crystal, symmetry, system, theory, remark, result, observed
Ge2Bi2Se5, -, "atomically thin sheet, biaxial in-plane strain ε = -0.5%", DFT (LDA), -, EA 5.00 eV, -
PdNi2In, I-4m2, -, SevenNet-l3i5 (machine-learned potential), -, arithmetic mean of the Voigt and Reuss shear moduli 34.16 GPa; E_VRH 94.70 GPa; elastic modulus C11 164.8 GPa; elastic modulus C12 124.5 GPa; elastic modulus C13 128.7 GPa; elastic modulus C33 155.5 GPa, -
Cd3SnSi2O8, C2/m, -, DFT-r2SCAN, doubtful, effective mass of electrons 1.06 m_e, -
ZnHgSSe, P3m1, -4.5% biaxial strain in the (10-10) plane, TASK, -, hole effective mass (harmonic mean over directions) 0.349 m_e, -
Sc2Se3, Fddd, "(001) biaxial strain, ε = +1%", HSEsol, -, calculated E_g^dir 1.421 eV, unstrained Sc2Se3 (Fddd): band gap = 2.13 eV
LaCoO3, R-3c, "(0001) biaxial strain, ε = +1%", DFT-r2SCAN, -, lattice strain perpendicular to the (0001) planes -0.776 %, -
Al2Ti2O7, C2/c, at 3 GPa, rigid-ion Morse (force field), -, average volume per atom 11.7 Å^3/atom, -
Sc5GaN6, C2/m, "(001) biaxial strain, ε = +3%", SCAN, doubtful, effective mass of electrons 0.34 m_e, -
Co3Mn2Al2Ni, P-4m2, -, PBEsol+DMFT, -, largest screened d-shell local moment in the paramagnetic phase 3.288 Bohr magnetons; maximum instantaneous local moment of a d shell 3.498 Bohr magnetons, -
Zr2CoPtCu2Ga2, P-4m2, -, HISS, -, calculated band gap E_g 0.00 eV, -
C17H10N5O8Te4, P-1, -, r²SCAN+D3(BJ), -, incompressibility 14 GPa, -
MnPt3O6, Cmmm, -, SOGGA, not the ground state, net spin moment 0.48 μ_B/atom, -